formula, space group, functional, volume [Å³/atom]
AgMgCl₃, "P3̄1m, #162", r²SCAN, 23.2
Ga₆P₂As₃Sb, "P3m1, #156", PBEsol, 22.7